Relaxed structures from a DFT study of a Ge dangling bond (backed by two Ge and one O) near the interface of SiO2 on Ge(001)

They can include metastable forms and reference structures, such as a clean host or a free molecule. Learned potentials proposed many of the starting structures, and made any amorphous part.

A reaction's end (Ge96H6NO71Si30, net moment 1 μB), relaxed in r2SCAN:
204
Lattice="11.3532 0 0 0 11.3532 0 -0.0758 -0.4005 28.642" pbc="T T T"
O 0.043 5.706 0.346
O 5.69 11.238 0.353
Ge 9.856 10.126 0.656
Ge 6.996 6.878 0.8
Ge 10.324 4.394 0.868
Ge 3.689 3.711 1.04
Ge 4.554 10.067 1.028
Ge 6.743 1.129 1.05
Ge 2.05 1.866 1.101
Ge 1.18 6.803 1.153
Ge 8.482 5.472 2.152
Ge 11.209 8.587 2.155
Ge 0.096 2.751 2.284
Ge 5.698 8.352 2.293
Ge 8.475 11.286 2.287
Ge 5.505 2.745 2.356
Ge 2.751 5.476 2.434
Ge 2.902 11.306 2.361
Ge 9.862 7.028 3.583
Ge 1.376 9.852 3.637
Ge 9.945 1.341 3.654
Ge 7.072 4.123 3.653
Ge 4.241 6.955 3.699
Ge 7.131 9.782 3.719
Ge 4.268 1.281 3.873
Ge 1.361 4.121 3.879
Ge 8.493 2.719 5.081
Ge 5.678 5.547 5.104
Ge 11.263 5.624 5.11
Ge 2.786 8.4 5.061
Ge 8.514 8.364 5.13
Ge 11.336 11.252 5.092
Ge 2.812 2.696 5.236
Ge 5.707 11.187 5.173
Ge 7.116 1.291 6.549
Ge 9.871 4.171 6.517
Ge 1.384 7 6.529
Ge 7.072 6.963 6.541
Ge 4.21 9.786 6.526
Ge 9.935 9.808 6.525
Ge 1.367 1.279 6.582
Ge 4.264 4.144 6.566
Ge 11.296 2.741 7.93
Ge 2.806 5.558 7.939
Ge 5.628 8.364 7.931
Ge 8.505 11.205 7.948
Ge 5.666 2.696 7.963
Ge 8.469 5.546 7.971
Ge 11.33 8.399 7.972
Ge 2.797 11.203 7.959
Ge 9.903 1.303 9.343
Ge 7.049 9.782 9.345
Ge 4.224 1.269 9.37
Ge 1.387 4.129 9.36
Ge 7.07 4.12 9.395
Ge 4.231 6.958 9.372
Ge 9.903 6.959 9.386
Ge 1.385 9.815 9.405
Ge 11.299 -0.087 10.778
Ge 2.776 2.674 10.774
Ge 8.479 2.668 10.782
Ge 5.633 5.525 10.796
Ge 11.323 5.524 10.793
Ge 2.821 8.381 10.777
Ge 8.443 8.361 10.775
Ge 5.622 11.173 10.772
Ge 9.842 9.846 12.144
Ge 7.049 1.227 12.176
Ge 4.215 4.076 12.184
Ge 9.918 4.055 12.201
Ge 1.408 6.973 12.175
Ge 7.036 6.954 12.239
Ge 4.212 9.778 12.24
Ge 1.361 1.288 12.254
Ge -0.036 8.474 13.478
Ge 2.741 -0.182 13.641
Ge 5.607 2.589 13.577
Ge 2.833 5.529 13.575
Ge 8.483 5.465 13.562
Ge 11.293 2.678 13.723
Ge 5.599 8.351 13.687
Ge 8.393 11.161 13.652
Ge 9.959 6.972 14.805
Ge 7.029 4.028 14.949
Ge 4.148 1.225 15.047
Ge 9.851 1.15 15.119
Ge 1.382 4.23 15.065
Ge 4.183 6.932 15.108
Ge 1.359 9.749 15.093
Ge 6.982 9.754 15.152
H 10.495 4.19 16.183
Ge 0.474 6.279 16.219
Ge 3.034 2.972 16.326
Ge 5.488 5.253 16.342
Ge 2.325 7.904 16.347
Ge 8.703 8.413 16.267
Ge 8.443 2.664 16.416
Ge 5.447 -0.221 16.528
Ge 11.004 10.83 16.506
N 9.849 3.934 16.93
O 4.243 4.133 16.915
O 9.953 9.473 16.912
H 9.482 4.798 17.331
O 6.448 0.929 17.439
H 10.397 3.493 17.67
O 8.261 7.556 17.747
O 6.507 5.571 17.789
O 10.957 6.218 17.81
H 2.55 8.202 17.827
O 4.548 10.303 17.843
O 2.397 2.347 17.878
O 5.667 7.957 18.132
O 11.26 0.001 18.195
O 8.2 2.548 18.187
Si 6.936 6.991 18.457
Si 6.85 1.83 18.722
O 1.096 4.426 18.81
Si 5.16 9.267 18.932
O 5.735 2.916 19.084
Si 2.176 3.281 19.174
Si 0.136 5.655 19.229
O 8.945 10.615 19.382
Si 10.555 10.745 19.528
O 3.487 4.076 19.643
O 6.449 9.852 19.689
O 11.099 9.262 19.885
O 0.87 6.867 20
O 4.067 8.812 20.009
O 7.11 0.986 20.063
O 10.265 5.025 20.076
O 7.289 6.956 20.058
Si 4.961 3.78 20.182
Si 7.598 10.811 20.244
O 1.692 2.389 20.434
O 5.563 5.226 20.477
O 10.886 0.395 20.751
Si 0.518 8.226 20.821
O 9.584 2.656 21.14
Si 6.854 5.856 21.178
Si 9.537 4.268 21.31
O 8.001 4.73 21.313
Si 3.411 8.391 21.414
O 1.88 8.912 21.365
O 4.949 3.019 21.606
O 3.362 6.771 21.565
O 7.825 10.536 21.812
Si 10.43 1.464 21.865
O 1.667 4.55 21.888
Si 1.61 2.903 21.977
O 11.033 7.751 22.128
O 0.319 2.185 22.597
Si 2.633 5.705 22.55
O 4.22 9.093 22.625
O 10.288 4.646 22.696
O 6.453 6.385 22.663
O 2.819 2.453 22.935
O 9.626 0.674 23.02
Si 4.195 3.301 23.012
Si 8.156 0.032 23.154
O 3.819 4.861 23.275
O 7.149 1.278 23.354
O 1.704 6.599 23.525
O 4.829 0.169 23.596
Si 0.314 7.446 23.596
Si 4.348 10.023 23.948
O 8.297 5.341 24.129
Si 5.802 1.283 24.242
O 5.129 2.747 24.18
Si 9.886 5.167 24.174
Si 7.035 6.322 24.19
O 0.582 8.873 24.283
O 10.614 6.581 24.449
O 7.977 10.374 24.396
O 7.514 7.811 24.56
O 2.891 10.177 24.607
O 5.49 9.416 24.934
Si 7.091 9.249 25.152
Si 1.617 9.515 25.331
O 10.234 4.144 25.376
O 6.119 5.726 25.405
O 6.132 1.009 25.808
O 8.331 2.446 26.049
O 0.806 10.603 26.218
O 2.196 8.327 26.265
Si 9.232 3.695 26.574
H 9.699 8.003 26.612
O 7.51 9.285 26.722
Si 6.921 2.055 26.765
Si 6.558 4.979 26.804
O 6.047 3.436 26.863
O 8.192 4.919 26.914
Si 8.69 8.528 27.559
Si 0.831 10.882 27.819
O 9.991 3.256 27.919
Si 2.472 8.379 27.853
O 1.706 0.862 28.074
O 5.973 5.755 28.106
O 7.28 1.464 28.207
H 3.959 3.667 28.246
O 3.977 8.858 28.168
O 2.142 6.936 28.46
O 8.129 7.375 28.521
O 1.483 9.527 28.488
O 10.766 -0.298 28.57

A reaction's end (Ge96H6NO71Si30, net moment 1 μB), relaxed in r2SCAN:
204
Lattice="11.3532 0 0 0 11.3532 0 -0.0758 -0.4005 28.642" pbc="T T T"
O 11.286 5.716 0.372
O 5.607 11.239 0.357
Ge 9.832 10.13 0.622
Ge 6.899 6.864 0.812
Ge 10.239 4.389 0.908
Ge 6.67 1.126 1.045
Ge 3.616 3.695 1.036
Ge 4.487 10.056 1.042
Ge 1.97 1.852 1.085
Ge 1.106 6.802 1.136
Ge 11.149 8.591 2.147
Ge 8.388 5.465 2.168
Ge 0.025 2.743 2.294
Ge 5.619 8.345 2.314
Ge 8.42 11.28 2.252
Ge 5.426 2.733 2.36
Ge 2.673 5.471 2.416
Ge 2.821 11.299 2.356
Ge 9.855 1.339 3.649
Ge 9.779 7.035 3.569
Ge 1.294 9.852 3.64
Ge 6.978 4.118 3.665
Ge 4.144 6.953 3.698
Ge 7.066 9.787 3.701
Ge 4.181 1.277 3.87
Ge 1.286 4.125 3.872
Ge 8.41 2.72 5.086
Ge 5.581 5.553 5.105
Ge 11.176 5.626 5.097
Ge 2.698 8.402 5.069
Ge 8.435 8.372 5.119
Ge 11.248 11.257 5.089
Ge 2.728 2.699 5.229
Ge 5.629 11.186 5.162
Ge 7.022 1.295 6.545
Ge 9.787 4.177 6.512
Ge 1.284 7 6.524
Ge 6.98 6.979 6.521
Ge 4.126 9.791 6.518
Ge 9.839 9.818 6.517
Ge 1.277 1.29 6.57
Ge 4.167 4.148 6.559
Ge 11.219 2.753 7.929
Ge 2.713 5.566 7.938
Ge 8.367 5.557 7.947
Ge 5.547 8.381 7.928
Ge 2.709 11.219 7.945
Ge 5.572 2.711 7.957
Ge 11.232 8.411 7.96
Ge 8.419 11.223 7.95
Ge 9.816 1.326 9.338
Ge 6.945 9.818 9.345
Ge 4.124 1.29 9.357
Ge 1.301 4.141 9.371
Ge 6.971 4.139 9.38
Ge 4.146 6.966 9.351
Ge 9.786 6.974 9.355
Ge 1.289 9.831 9.377
Ge 2.732 8.399 10.733
Ge 5.527 -0.122 10.782
Ge 11.222 -0.062 10.773
Ge 2.717 2.701 10.801
Ge 8.386 2.701 10.765
Ge 5.539 5.541 10.797
Ge 11.203 5.55 10.765
Ge 8.347 8.397 10.761
Ge 1.313 6.985 12.102
Ge 9.759 9.866 12.118
Ge 6.984 1.272 12.184
Ge 4.169 4.088 12.235
Ge 9.808 4.086 12.184
Ge 6.933 6.985 12.212
Ge 4.099 9.807 12.193
Ge 1.277 1.311 12.254
Ge 11.269 8.507 13.42
Ge 2.67 5.526 13.529
Ge 8.349 -0.126 13.646
Ge 8.395 5.535 13.553
Ge 5.474 8.395 13.641
Ge 2.669 -0.158 13.652
Ge 5.623 2.652 13.685
Ge 11.146 2.681 13.705
Ge 9.888 7.046 14.733
Ge 4.11 1.238 15.046
Ge 1.192 4.236 15.025
Ge 3.935 7.028 14.983
Ge 9.592 1.373 15.145
Ge 6.985 4.218 15.079
Ge 1.183 9.832 15.075
Ge 6.85 9.827 15.069
Ge 8.567 8.484 16.108
Ge 2.881 2.96 16.21
Ge 0.295 6.231 16.208
Ge 5.197 5.409 16.276
Ge 2.107 7.945 16.323
Ge 10.762 10.973 16.482
Ge 5.441 -0.157 16.572
H 9.946 4.089 16.574
O 4.085 4.13 16.753
O 9.756 9.566 16.835
Ge 8.495 3.924 17.009
O 8.223 7.302 17.348
O 6.544 0.874 17.485
O 2.394 2.289 17.788
O 10.921 6.04 17.84
H 2.491 8.229 17.77
O 4.552 10.329 17.85
O 5.78 5.859 17.855
O 8.489 2.469 18.03
O 6.103 8.275 18.073
O 11.128 -0.026 18.184
N 8.142 5.168 18.418
Si 6.998 6.864 18.353
Si 7.141 1.813 18.644
O 1.421 4.531 18.744
H 9.068 5.505 18.667
Si 5.269 9.321 18.93
O 6.125 3.001 19.05
Si 2.32 3.236 19.09
H 7.843 4.551 19.165
Si 0.314 5.592 19.206
O 8.901 10.336 19.441
Si 10.489 10.68 19.53
O 3.723 3.826 19.591
O 0.974 6.899 19.883
O 4.16 8.635 19.885
O 11.186 9.269 19.897
O 6.255 10.121 19.919
O 7.469 1.048 20.017
O 7.238 7.056 20.014
Si 5.199 3.688 20.168
O 10.574 4.906 20.178
O 1.696 2.384 20.314
Si 7.63 10.821 20.311
O 5.728 5.137 20.567
O 10.744 0.395 20.72
Si 0.625 8.205 20.776
Si 6.958 5.957 21.175
O 9.564 2.701 21.261
O 8.235 4.964 21.322
Si 3.516 8.332 21.324
O 1.993 8.885 21.309
Si 9.698 4.307 21.398
O 3.437 6.72 21.525
O 5.162 2.889 21.578
O 1.751 4.511 21.811
Si 10.436 1.468 21.875
Si 1.677 2.864 21.862
O 7.887 10.582 21.883
O 11.167 7.661 22.08
O 0.403 2.143 22.512
Si 2.721 5.644 22.499
O 4.319 9.063 22.531
O 6.549 6.463 22.669
O 2.921 2.38 22.756
O 10.428 4.626 22.805
Si 4.295 3.216 22.911
O 9.708 0.695 23.096
Si 8.235 0.06 23.223
O 3.92 4.778 23.171
O 7.229 1.306 23.431
O 4.932 0.12 23.548
O 1.8 6.512 23.513
Si 0.427 7.391 23.564
Si 4.434 9.971 23.867
Si 5.841 1.253 24.247
O 5.125 2.691 24.169
Si 9.966 5.184 24.246
O 8.376 5.354 24.152
Si 7.123 6.35 24.19
O 0.695 8.842 24.205
O 10.714 6.596 24.476
O 8.047 10.397 24.465
O 7.643 7.817 24.594
O 2.986 10.131 24.551
O 5.56 9.357 24.871
Si 7.151 9.244 25.157
Si 1.699 9.495 25.272
O 6.165 5.756 25.378
O 10.258 4.178 25.479
O 6.118 0.997 25.829
O 8.306 2.469 26.07
O 2.24 8.311 26.235
O 0.877 10.589 26.151
Si 9.206 3.706 26.619
H 9.628 7.882 26.667
O 7.491 9.266 26.749
Si 6.885 2.075 26.767
O 6.013 3.461 26.835
Si 6.538 5 26.786
O 8.168 4.934 26.96
Si 8.646 8.486 27.592
Si 2.438 8.347 27.831
Si 0.821 10.861 27.754
O 9.921 3.226 27.976
O 1.669 0.851 28.053
O 5.919 5.782 28.072
O 7.209 1.502 28.227
H 3.898 3.649 28.244
O 3.94 8.795 28.206
O 2.043 6.909 28.416
O 1.453 9.509 28.446
O 10.735 -0.327 28.474
O 8.056 7.419 28.634

A reaction's end (Ge96H6NO71Si30, net moment 1 μB), relaxed in r2SCAN:
204
Lattice="11.3532 0 0 0 11.3532 0 -0.0758 -0.4005 28.642" pbc="T T T"
O 11.332 5.691 0.365
O 5.642 11.214 0.358
Ge 9.835 10.113 0.641
Ge 6.933 6.862 0.803
Ge 10.271 4.371 0.891
Ge 6.696 1.109 1.048
Ge 3.644 3.684 1.045
Ge 4.508 10.042 1.038
Ge 2 1.843 1.104
Ge 1.134 6.786 1.145
Ge 8.426 5.458 2.157
Ge 11.17 8.571 2.154
Ge 0.05 2.73 2.298
Ge 5.646 8.33 2.311
Ge 8.438 11.266 2.272
Ge 5.457 2.72 2.361
Ge 2.704 5.457 2.427
Ge 2.854 11.285 2.365
Ge 9.813 7.014 3.58
Ge 1.328 9.831 3.643
Ge 9.892 1.319 3.658
Ge 7.017 4.104 3.657
Ge 4.184 6.932 3.706
Ge 7.091 9.766 3.714
Ge 4.219 1.261 3.877
Ge 1.317 4.106 3.88
Ge 8.446 2.706 5.086
Ge 5.628 5.531 5.111
Ge 11.213 5.607 5.107
Ge 2.737 8.382 5.073
Ge 8.47 8.35 5.13
Ge 11.289 11.235 5.097
Ge 2.767 2.68 5.238
Ge 5.662 11.168 5.173
Ge 7.066 1.275 6.55
Ge 9.823 4.156 6.519
Ge 1.327 6.978 6.532
Ge 7.023 6.953 6.539
Ge 4.163 9.771 6.527
Ge 9.886 9.791 6.529
Ge 1.32 1.266 6.581
Ge 4.214 4.127 6.569
Ge 11.255 2.731 7.93
Ge 2.759 5.546 7.946
Ge 5.587 8.36 7.935
Ge 5.624 2.688 7.968
Ge 8.421 5.538 7.968
Ge 11.284 8.385 7.978
Ge 2.751 11.192 7.958
Ge 8.466 11.201 7.954
Ge 9.868 1.297 9.348
Ge 7.004 9.785 9.347
Ge 4.178 1.257 9.364
Ge 1.341 4.114 9.366
Ge 7.03 4.113 9.395
Ge 9.851 6.947 9.387
Ge 4.183 6.955 9.366
Ge 1.341 9.802 9.403
Ge 11.269 -0.095 10.785
Ge 2.755 2.669 10.78
Ge 8.45 2.672 10.782
Ge 5.589 5.529 10.784
Ge 11.28 5.519 10.795
Ge 2.784 8.383 10.779
Ge 8.407 8.378 10.778
Ge 5.59 11.192 10.781
Ge 7.012 1.257 12.184
Ge 4.194 4.076 12.182
Ge 9.878 4.057 12.208
Ge 1.363 6.973 12.166
Ge 6.987 6.96 12.213
Ge 4.178 9.791 12.235
Ge 9.799 9.858 12.16
Ge 1.337 1.276 12.251
Ge 8.419 5.484 13.542
Ge 11.283 8.479 13.48
Ge 5.666 2.69 13.613
Ge 2.789 5.52 13.553
Ge 2.743 -0.167 13.671
Ge 8.36 -0.152 13.665
Ge 11.25 2.637 13.71
Ge 5.555 8.358 13.679
Ge 9.899 6.963 14.77
Ge 4.197 1.282 15.017
Ge 1.327 4.191 15.015
Ge 9.759 1.224 15.15
Ge 7.16 4.044 15.065
Ge 4.13 6.919 15.078
Ge 1.344 9.725 15.093
Ge 6.948 9.763 15.139
Ge 0.354 6.156 16.165
Ge 8.672 8.41 16.248
Ge 3.063 3.024 16.274
Ge 5.506 5.297 16.32
Ge 2.226 7.815 16.325
Ge 10.953 10.834 16.427
Ge 5.518 -0.114 16.52
Ge 9.083 3.125 16.577
O 4.217 4.216 16.89
O 9.963 9.442 16.859
O 6.658 0.914 17.401
H 0.282 3.271 17.453
O 8.249 7.57 17.74
N 10.779 2.848 17.787
O 6.333 5.725 17.843
O 10.868 5.982 17.75
H 2.502 8.141 17.791
O 4.525 10.487 17.818
O 2.462 2.419 17.851
H 10.959 1.853 17.974
O 8.267 2.792 18.14
O 5.72 8.207 18.059
O 11.172 0.006 18.153
Si 6.875 7.126 18.442
Si 7.015 1.918 18.614
H 10.521 3.279 18.672
O 1.455 4.688 18.734
Si 5.118 9.439 18.91
O 5.788 2.879 19.003
Si 2.302 3.375 19.141
Si 0.244 5.669 19.155
O 8.882 10.499 19.344
Si 10.474 10.757 19.501
O 3.622 3.963 19.807
O 6.303 10.083 19.776
O 0.833 6.993 19.85
O 4.017 8.868 19.932
O 7.344 1.124 19.983
O 11.09 9.343 19.95
O 10.568 4.875 20.114
O 7.151 7.138 20.06
Si 5.141 3.697 20.208
Si 7.591 10.907 20.228
O 1.552 2.517 20.294
O 5.739 5.139 20.499
O 10.735 0.497 20.665
Si 0.519 8.257 20.808
O 9.516 2.743 21.232
Si 6.923 5.966 21.165
Si 9.666 4.35 21.349
O 8.237 5.048 21.259
Si 3.42 8.41 21.354
O 1.886 8.92 21.366
O 3.389 6.784 21.479
O 5.191 2.939 21.638
O 7.833 10.642 21.798
Si 10.393 1.522 21.859
Si 1.602 2.949 21.861
O 1.673 4.594 21.851
O 11.085 7.682 22.109
O 0.35 2.194 22.523
Si 2.69 5.712 22.484
O 4.242 9.089 22.573
O 2.88 2.442 22.694
O 6.494 6.424 22.668
O 10.393 4.667 22.759
Si 4.255 3.263 22.922
O 9.645 0.718 23.045
O 3.885 4.833 23.15
Si 8.165 0.09 23.164
O 7.16 1.332 23.405
O 1.798 6.606 23.502
O 4.871 0.142 23.565
Si 0.389 7.424 23.58
Si 4.378 9.999 23.908
O 8.358 5.371 24.133
O 5.038 2.706 24.2
Si 9.946 5.186 24.22
Si 7.087 6.342 24.186
O 0.633 8.873 24.234
Si 5.787 1.279 24.251
O 7.985 10.398 24.38
O 10.711 6.582 24.489
O 7.579 7.822 24.572
O 2.933 10.161 24.593
O 5.516 9.382 24.893
Si 7.117 9.261 25.134
Si 1.648 9.508 25.304
O 10.242 4.153 25.429
O 6.152 5.736 25.385
O 6.106 1.001 25.819
O 8.311 2.447 26.061
O 2.201 8.315 26.248
O 0.827 10.593 26.191
Si 9.214 3.689 26.597
H 9.647 7.929 26.637
O 7.513 9.308 26.711
Si 6.894 2.057 26.767
O 6.026 3.444 26.843
Si 6.546 4.984 26.791
O 8.178 4.918 26.938
Si 8.653 8.512 27.565
Si 2.44 8.35 27.841
Si 0.816 10.861 27.795
O 9.95 3.225 27.948
O 1.681 0.845 28.072
O 5.935 5.756 28.085
O 7.229 1.472 28.218
O 3.946 8.807 28.189
H 3.921 3.632 28.25
O 2.074 6.908 28.431
O 10.744 -0.322 28.536
O 1.458 9.505 28.47
O 8.049 7.412 28.561

A reaction's end (Ge96H6NO71Si30, net moment 1 μB), relaxed in r2SCAN:
204
Lattice="11.3532 0 0 0 11.3532 0 -0.0758 -0.4005 28.642" pbc="T T T"
O 11.332 5.681 0.362
O 5.643 11.209 0.355
Ge 9.843 10.099 0.657
Ge 6.938 6.853 0.794
Ge 10.272 4.361 0.889
Ge 6.697 1.101 1.048
Ge 3.645 3.671 1.04
Ge 4.514 10.034 1.038
Ge 2.002 1.829 1.098
Ge 1.135 6.768 1.152
Ge 8.426 5.447 2.153
Ge 11.175 8.556 2.16
Ge 0.052 2.717 2.291
Ge 5.652 8.32 2.305
Ge 8.438 11.258 2.272
Ge 5.456 2.709 2.36
Ge 2.705 5.439 2.428
Ge 2.854 11.273 2.362
Ge 9.811 7.001 3.578
Ge 1.33 9.821 3.643
Ge 9.893 1.31 3.654
Ge 7.017 4.094 3.653
Ge 4.184 6.921 3.697
Ge 7.09 9.757 3.712
Ge 4.217 1.25 3.874
Ge 1.316 4.09 3.877
Ge 8.447 2.695 5.08
Ge 5.625 5.522 5.104
Ge 11.212 5.593 5.103
Ge 8.467 8.34 5.126
Ge 2.739 8.37 5.067
Ge 11.287 11.225 5.093
Ge 2.764 2.668 5.234
Ge 5.659 11.158 5.169
Ge 7.064 1.266 6.542
Ge 9.821 4.143 6.514
Ge 7.018 6.944 6.532
Ge 1.326 6.967 6.524
Ge 4.16 9.759 6.522
Ge 9.882 9.783 6.522
Ge 1.317 1.255 6.577
Ge 4.21 4.117 6.56
Ge 11.251 2.718 7.926
Ge 2.756 5.535 7.937
Ge 5.582 8.348 7.93
Ge 8.457 11.187 7.947
Ge 5.626 2.684 7.957
Ge 8.416 5.528 7.955
Ge 11.28 8.375 7.965
Ge 2.749 11.183 7.95
Ge 4.187 1.248 9.348
Ge 9.853 1.287 9.336
Ge 6.997 9.769 9.345
Ge 1.336 4.106 9.357
Ge 7.021 4.115 9.389
Ge 4.179 6.941 9.36
Ge 9.842 6.936 9.37
Ge 1.332 9.795 9.389
Ge 11.246 -0.111 10.767
Ge 2.766 2.663 10.755
Ge 8.438 2.668 10.768
Ge 5.59 5.532 10.794
Ge 11.266 5.514 10.779
Ge 2.773 8.371 10.758
Ge 8.401 8.357 10.772
Ge 5.589 11.182 10.776
Ge 1.349 6.967 12.143
Ge 7.023 1.241 12.178
Ge 1.333 1.267 12.193
Ge 4.191 4.068 12.176
Ge 9.86 4.056 12.192
Ge 6.99 6.961 12.241
Ge 4.166 9.772 12.213
Ge 9.782 9.839 12.154
Ge 2.77 5.518 13.524
Ge 11.264 8.456 13.47
Ge 5.629 2.639 13.597
Ge 11.284 2.656 13.642
Ge 8.405 5.453 13.574
Ge 2.69 11.15 13.613
Ge 8.394 -0.122 13.68
Ge 5.56 8.396 13.694
Ge 9.886 6.958 14.792
Ge 4.109 1.243 14.956
Ge 1.293 4.208 14.988
Ge 4.102 6.936 15.034
Ge 9.857 1.279 15.115
Ge 7.074 3.999 15.06
Ge 1.293 9.736 15.079
Ge 6.915 9.858 15.171
Ge 2.982 2.985 16.202
Ge 0.39 6.173 16.167
Ge 8.627 8.457 16.2
Ge 5.409 5.286 16.278
Ge 2.229 7.847 16.296
Ge 8.913 3.164 16.515
Ge 10.944 10.873 16.467
Ge 5.375 -0.063 16.565
O 4.186 4.132 16.827
O 9.898 9.489 16.839
O 6.094 1.189 17.571
H 8.925 5.62 17.634
O 8.16 7.513 17.644
O 2.358 2.349 17.745
O 6.168 5.761 17.843
O 11.03 6.004 17.809
H 2.506 8.136 17.768
O 4.409 10.465 17.84
O 8.496 2.092 17.918
N 8.723 4.664 17.916
O 5.655 8.246 18.015
O 11.214 -0.065 18.177
H 7.762 4.601 18.252
Si 6.779 7.156 18.402
Si 7.086 1.853 18.645
H 9.359 4.438 18.673
O 1.598 4.653 18.829
Si 5.05 9.441 18.917
Si 2.38 3.256 19.073
O 6.428 3.236 19.17
Si 0.379 5.624 19.214
O 8.873 10.442 19.358
Si 10.471 10.733 19.504
O 3.855 3.648 19.555
O 6.277 10.021 19.774
O 0.906 6.968 19.925
O 3.979 8.842 19.949
O 7.276 1.024 20.011
O 7.124 7.146 20.006
O 11.078 9.316 19.992
O 10.62 4.862 20.126
Si 5.3 3.732 20.206
Si 7.58 10.818 20.249
O 1.677 2.431 20.272
O 5.63 5.244 20.606
O 10.704 0.493 20.652
Si 0.525 8.243 20.847
O 8.242 5.085 21.195
Si 6.915 6.016 21.164
O 9.487 2.762 21.251
Si 9.675 4.367 21.353
Si 3.407 8.405 21.389
O 1.876 8.922 21.43
O 3.385 6.783 21.517
O 5.258 2.958 21.63
Si 10.389 1.53 21.834
Si 1.661 2.902 21.82
O 1.744 4.55 21.787
O 7.837 10.571 21.82
O 11.075 7.656 22.136
O 0.368 2.2 22.463
Si 2.701 5.679 22.491
O 4.26 9.08 22.585
O 2.929 2.415 22.682
O 6.558 6.504 22.673
O 10.403 4.689 22.758
Si 4.297 3.252 22.907
O 9.654 0.718 23.026
Si 8.188 0.061 23.161
O 3.905 4.813 23.157
O 7.17 1.294 23.392
O 1.771 6.526 23.513
O 4.872 0.131 23.574
Si 0.389 7.389 23.599
Si 4.4 9.984 23.923
O 8.36 5.35 24.125
Si 5.804 1.261 24.248
O 5.075 2.696 24.188
Si 9.949 5.176 24.23
Si 7.117 6.357 24.2
O 0.664 8.838 24.238
O 8.031 10.39 24.399
O 10.702 6.573 24.523
O 7.633 7.816 24.63
O 2.96 10.129 24.622
O 5.556 9.373 24.891
Si 7.154 9.263 25.157
Si 1.667 9.476 25.316
O 10.246 4.127 25.422
O 6.163 5.74 25.378
O 6.117 0.986 25.818
O 8.316 2.429 26.06
O 0.838 10.562 26.195
O 2.208 8.279 26.261
Si 9.218 3.671 26.594
H 9.668 7.945 26.644
O 7.533 9.328 26.737
Si 6.896 2.048 26.764
O 6.029 3.436 26.826
Si 6.553 4.976 26.781
O 8.185 4.904 26.927
Si 8.669 8.51 27.576
Si 0.823 10.837 27.798
O 9.954 3.212 27.946
Si 2.451 8.328 27.852
O 1.686 0.823 28.068
O 5.941 5.743 28.078
O 7.225 1.475 28.221
H 3.921 3.623 28.246
O 3.955 8.796 28.189
O 10.752 -0.343 28.539
O 2.094 6.888 28.452
O 8.06 7.387 28.543
O 1.464 9.483 28.477
